{"compound": "NH3-assisted hydrolysis of the Si–N bond in the silicon nitride cluster model SiF3-N(SiH3)2 in aqueous solution", "system": "3 additional explicit H₂O, etchant at 1 mol L⁻¹, associative reaction path", "method": "ωB97M-V/C-PCM//B3LYP-D4", "remark": "this method missed its lab check; the change with temperature is unreliable; ωB97M-V's Si-N barriers are far below those from measured etch rates", "log10 of the per-bond transition state theory rate in s⁻¹ at 80 °C in 1 M etchant": 4.5}
{"compound": "gas-phase reaction Ti(iPr)Cl3 → TiHCl3 + propene", "method": "ωB97M(2)//PBE0-D3(BJ)", "remark": "not checked against measurements", "reaction enthalpy ΔH_r at T = 298 K [kJ/mol]": 143.5}
{"compound": "the gas-phase reaction AlH2(iPr-amd) → AlH(CH3CH(CH3)NC(CH2)NCH(CH3)CH3) + H2", "system": "iPr-amd: N,N'-diisopropylacetamidinate", "method": "RPBE//PBE0-D3(BJ)", "remark": "the same calculation in ωB97M-V missed its lab check on main-group barriers", "enthalpy barrier at 298 K for one step [kJ/mol]": 201.6}
{"compound": "scandium-doped zinc blende AlN, 20.8 at.% on the cation sublattice", "system": "zero external stress, random alloy modelled by one Al38Sc10N48 SQS", "method": "HSE06 on r2SCAN+rVV10 geometries", "remark": "not checked against measurements", "VBO vs. wurtzite phase, anion-site alignment [eV]": -0.15, "CBO with respect to the wurtzite phase (anion-aligned, positive if higher than in wurtzite) [eV]": -0.96}
{"compound": "interstitial C at the asymmetric 35.4° grain boundary (1 -4 1)/(-11 -4 5) (Σ27) in fcc Cu", "system": "site ranked 47 of 65 from the most stable by a learned potential, 1.23 solute atoms per nm²", "method": "DFT (r2SCAN)", "d_min(C-Cu) [Å]": 1.96, "q_Bader(C solute) [e]": -0.93, "atomic volume of the C solute (Voronoi) [Å³]": 8.8}
{"compound": "3C-silicon carbide", "system": "substitutional lithium on the carbon site (Li_C), net charge +3, off-centre Li in the optimised geometry, akin to an interstitial with an adjacent vacancy", "method": "DFT-PBEsol", "remark": "from a small supercell, whose images affect the defect strongly", "smallest eigenvalue of the on-site force-constant matrix of Li [eV/Å²]": 8.3, "on-site IFC of Li (intermediate axis) [eV/Å²]": 12.4, "on-site IFC of Li (stiffest axis) [eV/Å²]": 12.4}
{"compound": "fluorite ceria", "system": "hydrogen in an interstitial position (H_i)", "method": "DD-RSH-CAM", "remark": "not checked against measurements", "most positive stable charge state [e]": 1}
{"compound": "low-density amorphous InGaZnO4 (5.24 g/cm³)", "system": "O atom (bonded to 2 In and 1 Zn; 3.21 Å from the defect) at interstitial H (charge -1; as H on metal; nearest metals Ga at 1.6 Å, Zn at 3.1 Å, Zn at 3.2 Å, Ga at 3.2 Å and Zn at 3.3 Å)", "method": "DFT (r2SCAN)", "remark": "not checked against measurements; a learned potential made the glass; usually not the lowest form at this charge; without the cell's charged background, about 0.2 eV higher per unit of positive charge; with the core hole its sign may differ", "initial-state ΔBE(O 1s) vs. the O mean in the defect-free film [eV]": -0.54, "initial-state O 1s core-level binding energy shift relative to the same atom in the defect-free structure [eV]": -0.07}
{"compound": "dehydrated amorphous SiO2 with strained, exposed Si sites and 1.4 free OH/nm²", "system": "C atom (bonded to 3 C and Hf; one of 2 alike) of intact adsorbed Hf(MeCp)2Me(OMe), adsorption density 0.69 nm⁻²", "method": "r2SCAN ΔSCF on r2SCAN+rVV10 geometries", "remark": "its lab check passed, but had no case like this; one small patch, and a learned potential made the glass; the surface is metastable, as it has a lower form", "C 1s BE (vs. E_vac of the adsorbate-free surface, one-point calibration to experiment) [eV]": 289.75}
{"compound": "clean TiN (100) facet", "system": "reaction MoCl5 → MoCl4* + Cl* at a full inhibitor layer of hexanethiol (bound by HexSH → C6H13S* + ½ H2; 5.6 per nm²), 1.78 nm² of surface per supercell", "method": "rev-vdW-DF2//r2SCAN+rVV10", "remark": "not checked against measurements; its electronic state is in doubt; other bonds change too; the inhibitors move aside, over an unknown barrier", "reaction energy to the adsorbed products, relative to the separated reactants [eV]": 0.39}
{"compound": "amorphous indium gallium zinc oxide with an atomic ratio of In:Ga:Zn = 3:1:2", "system": "In atom (bonded to 6 O; 2.92 Å from the defect) at interstitial H (charge +1; as a hydroxyl; nearest metals In at 2.6 Å, In at 2.7 Å, In at 2.8 Å, Ga at 2.8 Å and In at 2.9 Å)", "method": "HSE06 on r2SCAN geometries", "remark": "such values missed their lab check, which had only other elements; a learned potential made the glass", "C_Q(¹¹⁵In) [MHz]": 242}
{"compound": "Ni(PF3) adsorbed on Ni-terminated δ-Ni2Si(100) (axes b < a < c)", "method": "optB88-vdW//rev-vdW-DF2", "remark": "the same calculation in rev-vdW-DF2 missed its lab check", "formation energy relative to Ni(s), HF(g), PH3(g) and H2(g) [eV]": -3.15}
{"compound": "Si(100)-(2×1) with two Cl atoms per dimer, one at each end", "system": "O atom (in C4H8O; bonded to C, and to Si of the surface) of reacted butanal (inserted into a surface Si-Si bond), adsorption density 0.85 nm⁻²", "method": "r2SCAN+rVV10", "remark": "other products may be lower", "O–C bond length [Å]": 1.44, "O–Si(surf) bond length [Å]": 1.64, "vertical distance above the highest heavy atom of the adsorbate-free surface [Å]": -1.1}
{"compound": "hydroxylated m-ZrO2(-111) with 4.5 bridging OH/nm²", "system": "reaction O-H* + Ru(EtCp)2 → O-Ru(EtCp)* + EtCpH (Ru(EtCp)2 = bis(ethylcyclopentadienyl)ruthenium) at a full inhibitor layer of butanethiol (bound by BuSH + OH* → C4H9S* + H2O; 3.0 per nm²), 10 Pa gas pressure, 1.33 nm² cell", "method": "transition-state theory on rev-vdW-DF2//r2SCAN+rVV10", "remark": "not checked against measurements; from a constrained structure, not a true saddle; other bonds change too; with estimated vibrations", "log10 of the site-normalised net rate (s⁻¹) at 150 °C, parallel reactions not considered": -36.1, "log10 of the site-normalised net rate (s⁻¹) at 250 °C, parallel reactions not considered": -29.6, "log10 of the site-normalised net rate (s⁻¹) at 350 °C, parallel reactions not considered": -25.1}
{"compound": "2-atom Cu cluster on bare Si0.5Ge0.5(100), with buckled dimers (p(2×2))", "system": "before reaction with the surface", "method": "rev-vdW-DF2", "remark": "the same calculation in r2SCAN+rVV10 missed its lab check; an atom lies within the surface", "energy of the heaped or upright form less the flat-lying form [eV]": 0.11}
{"compound": "Cu at the Σ13 (510)[001] STGB in bcc Mo", "system": "1 solute atom per 0.76 nm²", "method": "RPBE", "remark": "only its sign in r2SCAN was checked against measurements", "free-surface minus interface segregation energy per solute atom (Rice-Wang, negative = embrittling), with the solute at its as-cleaved surface site [eV]": -0.60}
{"compound": "substrate-free film of 9 cation planes cut parallel to (110) from a halite-type AlN crystal (Fm-3m)", "system": "uncovered surfaces", "method": "r2SCAN+rVV10", "remark": "this method missed its lab check", "interlayer relaxation between cation layers 1 and 2 relative to the bulk (numbered from the surface, averaged over both faces) [%]": -15.6, "interlayer relaxation between cation layers 2 and 3 relative to the bulk (numbered from the surface, averaged over both faces) [%]": 8.8, "interlayer relaxation between cation layers 3 and 4 relative to the bulk (numbered from the surface, averaged over both faces) [%]": -3.2, "interlayer relaxation between cation layers 4 and 5 relative to the bulk (numbered from the surface, averaged over both faces) [%]": 0.9}
{"compound": "monoclinic gallium oxide", "system": "substitutional nickel on the gallium site (Ni_Ga), octahedral Ga site, charge -1, 2 unpaired electrons, no free-carrier scattering, 1e20 defects/cm³", "method": "HSE06 (partly with r2SCAN force constants) + T-matrix and Boltzmann transport", "remark": "the same calculation in r2SCAN missed its lab check on dopants that give free carriers; leaves out scattering by the defect's spin or reorientation; the longest shear waves are probably too slow", "mean phonon-defect scattering rate τ⁻¹ at 1 THz from the mass perturbation V_M alone [ns⁻¹]": 0.0020}
{"compound": "phosphorus-doped oxide (PSG) with 1 P per 8 Si (Si32P4O74 cell)", "system": "reaction P-O + HCl → P-Cl + H-O of one molecule with one P-O bond, one bond selected for low product energy, r = 1.58 Å, CN(attacked P) = 4 O, CN(leaving O) = 1 P + 1 Si, angle at the leaving atom 143°", "method": "rev-vdW-DF2 on r2SCAN+rVV10 geometries", "remark": "the same calculation in r2SCAN+rVV10 missed its lab check on reaction energies; the glass is a bond-switching model", "product-state energy with the free molecule plus empty glass as the zero of energy (negative = more stable) [eV]": -0.25}
{"compound": "amorphous In-Zn-O with In:Zn = 5:1", "system": "In atom (with a share of the trapped electrons; neighbours O at 2.12, 2.16 and 2.19 Å; nearest metal Zn at 2.78 Å; 2.99 Å from the defect) at interstitial H (charge -1; as a hydroxyl; nearest metals Zn at 2.5 Å, In at 2.6 Å, In at 2.8 Å, In at 2.9 Å and In at 2.9 Å)", "method": "LAK on r2SCAN geometries", "remark": "such values missed their lab check, which had only other elements; a learned potential made the glass; it may ionize in a larger cell; metals trap two of the electrons, and in HSE06 such forms are almost never as stable as charge +1; includes a lasting rearrangement of the glass", "C_Q(¹¹⁵In) [MHz]": -266, "quadrupolar asymmetry": 0.12}
{"compound": "amorphous In-Ga oxide (In:Ga = 3:1)", "system": "In atom (bonded to 5 O; 2.70 Å from the defect) at interstitial H (charge -1; as a hydroxyl; nearest metals In at 2.7 Å, In at 2.7 Å, In at 2.7 Å, In at 2.8 Å and In at 2.9 Å)", "method": "DFT (r2SCAN)", "remark": "not checked against measurements; a learned potential made the glass; it may ionize in a larger cell; metals trap two of the electrons, and in HSE06 such forms are almost never as stable as charge +1; without the cell's charged background, about 0.2 eV higher per unit of positive charge; with the core hole its sign may differ", "initial-state ΔBE(In 1s) vs. the In mean in the defect-free film [eV]": 0.54, "initial-state In 1s core-level binding energy shift relative to the same atom in the defect-free structure [eV]": 0.50}
{"compound": "hydroxylated monoclinic HfO2(001), with 7.6 bridging OH per nm²", "system": "reaction O-H* + (O)2Hf(NEtMe)2* → (O)3Hf(NEtMe)* + HNEtMe (later ligand exchange; following O-H* + Hf(NEtMe)4 → O-Hf(NEtMe)3* + HNEtMe and then O-H* + O-Hf(NEtMe)3* → (O)2Hf(NEtMe)2* + HNEtMe; the grafted Hf is bonded to three O of the surface), 1.06 nm² cell", "method": "rev-vdW-DF2//r2SCAN+rVV10", "remark": "not checked against measurements", "reaction energy to the separated products at the best site found [eV]": 0.52}
{"compound": "atomic N on the Si-terminated hexagonal MoSi2(10-11) surface", "system": "N at 1.4 at./nm², strongest binding site", "method": "r2SCAN+rVV10 on rescaled rev-vdW-DF2 geometries", "remark": "the same calculation in rev-vdW-DF2 missed its lab check on pure metals", "E_ad of N with μ_N = E(NH3) − (3/2) E(H2) (gas-phase molecules, negative if exothermic) [eV]": 0.45}
{"compound": "amorphous Ga-Zn-O with Ga:Zn = 2:1", "system": "O atom (bonded to 3 Zn; 1.88 Å from the defect) at interstitial H (charge -1; as a hydroxyl; nearest metals Zn at 2.6 Å, Zn at 2.6 Å, Zn at 2.6 Å, Zn at 2.7 Å and Zn at 2.7 Å)", "method": "DFT (r2SCAN)", "remark": "not checked against measurements; a learned potential made the glass; metals trap two of the electrons, and in HSE06 such forms are almost never as stable as charge +1; includes a lasting rearrangement of the glass; without the cell's charged background, about 0.2 eV higher per unit of positive charge; with the core hole its sign may differ", "initial-state ΔBE(O 1s) vs. the O mean in the defect-free film [eV]": -0.91, "initial-state O 1s core-level binding energy shift relative to the same atom in the defect-free structure [eV]": 0.33}